formula & system & method & remark & result \\
\hline
gas-phase reaction Sn(CF3)Cl3 → SnCl3 + CF3 & - & r²SCAN-D4//PBE0-D3(BJ) & - & bond dissociation energy at 298 K (as an enthalpy) 210.6 kJ/mol \\
gas-phase formation of TiBr$_3$Cl and SiH$_2$BrCl from TiBr$_4$ and SiH$_2$Cl$_2$ via ligand exchange & - & ωB97M-V//ωB97X-D3(BJ) & - & κ$_{Eckart}$ (highest TS, 100 °C) 1; κ$_{Eckart}$ (highest TS, 200 °C) 1; κ$_{Eckart}$ (highest TS, 300 °C) 1; κ$_{Eckart}$ (highest TS, 400 °C) 1 \\
In-Ga-Zn oxide (amorphous, 2:2:1 metal atomic ratio) & Ga atom (bonded to 4 O; 2.80 Å from the defect) at interstitial H (charge -1; as a hydroxyl; nearest metals Zn at 2.5 Å, Ga at 2.5 Å, In at 2.7 Å, Ga at 2.8 Å and Ga at 2.8 Å) & DFT-r2SCAN & not checked against measurements; a learned potential made the glass; metals trap two of the electrons, and in HSE06 such forms are almost never as stable as charge +1; without the cell's charged background, about 0.2 eV higher per unit of positive charge; with the core hole its sign may differ & initial-state Ga 1s core-level shift (CLS) from the mean Ga binding energy in the defect-free film -0.06 eV; defect-induced initial-state shift in the Ga 1s binding energy of the same atom -0.06 eV \\
additional zirconium atom in the amorphous W$_2$N matrix & seeded in the largest open-volume sites and relaxed, site-averaged & DFT-r2SCAN & a learned potential made the glass & net atomic charge of Zr from Bader analysis, saddle point of the easiest hop 1.95 e; Bader atomic volume of Zr at the saddle point of the lowest-barrier jump 12.1 Å3; μ(Zr) at the saddle point, lowest-barrier hop 0.0 μB; closest-atom distance from Zr at the transition state of the lowest-barrier diffusion hop 2.10 Å \\
methylated amorphous SiO$_2$ with 2.8 Si-CH$_3$/nm² and 1.4 OH/nm² (model of SiOCH) & reaction O-[C4H12NSi]* + CoCp2 → O-Co(C5H5)* + [C4H12NSi]C5H5 (CoCp2 = bis(cyclopentadienyl)cobalt) at a full inhibitor layer of bis(dimethylamino)dimethylsilane (bound by SiMe2(NMe2)2 + H* → SiC4H12N* + C2H7N; 0.7 per nm²), surface cell area 1.45 nm² & rev-vdW-DF2//r²SCAN+rVV10 & not checked against measurements; from a constrained structure, not a true saddle; one patch of a glass that a learned potential made; the slab may have a lower form & E$_{TS}$ relative to the separated reactants 3.86 eV; E$_{TS}$ − E$_{IS}$, with the adsorbed state as initial state (IS) 4.43 eV \\
AlI(ads) on IrAl(110) with Al/Ir termination & - & RPBE//rev-vdW-DF2 & the same calculation in rev-vdW-DF2 missed its lab check & E$_{ads}$ (negative if bound) -3.00 eV; ΔE$_f$ (vs. Al(s), HI(g), H$_2$(g)) -2.60 eV \\
*CH$_3$NC(CH$_3$)NCH → *CH$_3$NC(CH$_3$)NC + *H on the Al/Ni-terminated NiAl(110) facet & - & optB88-vdW//rev-vdW-DF2 & the same calculation in rev-vdW-DF2 missed its lab check & activation energy from the adsorbed reactant 0.93 eV \\
elementary step CCHC(C)O* + O* → CCC(C)O* + OH* on Mo(321) & - & rev-vdW-DF2 & this method missed its lab check & transition-state energy relative to the separately adsorbed reactants 1.88 eV \\
SiH$_2$F–GeH$_3$ + H2O (aqueous Si–Ge cleavage, SiGe cluster model) & pure water, 3 explicit water molecules added, via the associative pathway & ωB97M-V/SMD//B3LYP-D4 & this method missed its lab check & ΔE$_{elec}$ of the reactant complex vs. separated reactants -26.8 kJ/mol; electronic energy of the first saddle point (Si–O bond making with 2 H transfers) relative to the separated-reactant asymptote 18.8 kJ/mol; ΔE$_{el}$ (separated reactants → INT1 adduct) 18.1 kJ/mol; second-step (Si–Ge bond scission) transition-state electronic energy relative to the reactants at infinite separation 33.3 kJ/mol; electronic energy of the second intermediate (bond cleaved, new group on the central atom) relative to the separated reactants 21.0 kJ/mol; third transition-state electronic energy for 2 hydrogen transfers, referenced to infinitely separated reactants 31.6 kJ/mol \\
β-trisilicon tetranitride & Au$_{\mathrm{Si}}$, energetically preferred configuration in each charge state & DFT-HSE06 & not checked against measurements & change in charged-state formation energy at E$_F$ = VBM, q = -3, hydrostatic ΔV/V = -1.5% 309 meV; change in charged-state formation energy at E$_F$ = VBM, q = -3, hydrostatic ΔV/V = +1.5% -340 meV; E$_{form}$(ε$_{biax}$ = -2%) − E$_{form}$(ε$_{biax}$ = 0), (001) plane, q = -3, E$_F$ = E$_V$ 543 meV; E$_{form}$(ε$_{biax}$ = +2%) − E$_{form}$(ε$_{biax}$ = 0), (001) plane, q = -3, E$_F$ = E$_V$ -746 meV; E$_{form}$(ε = -1%) − E$_{form}$(ε = 0), uniaxial σ ∥ [100], q = -3, E$_F$ = E$_V$, lowest-energy orientation -23 meV; E$_{form}$(ε = +1%) − E$_{form}$(ε = 0), uniaxial σ ∥ [100], q = -3, E$_F$ = E$_V$, lowest-energy orientation -174 meV \\
Y-doped wurtzite AlN with Y on 4.17% of cation sites & relaxed lattice parameters and positions (zero stress), one Al$_{46}$Y$_2$N$_{48}$ SQS, no configurational averaging & DFT (LDA) & the same calculation in r2SCAN+rVV10 missed its lab check & high-frequency dielectric constant perpendicular to the c axis 4.61; ε$_∞$,∥ 4.81 \\
In-Ga-Zn oxide (amorphous, 5:1:3 metal atomic ratio) & O atom (of a hydroxyl; neighbours Zn at 2.25 Å (which has 5 O), In at 2.33 Å (6 O), In at 2.48 Å (5 O); H at 0.969 Å; 0.97 Å from the defect) at interstitial H (charge +1; as a hydroxyl; nearest metals Zn at 2.6 Å, In at 2.8 Å, Zn at 2.8 Å, In at 2.9 Å and Ga at 3.0 Å) & LAK on r²SCAN geometries & such values missed their lab check; a learned potential made the glass; includes a lasting rearrangement of the glass & oxygen-17 quadrupolar coupling C_Q -7.04 MHz; asymmetry η$_Q$ of the quadrupole coupling tensor 0.49 \\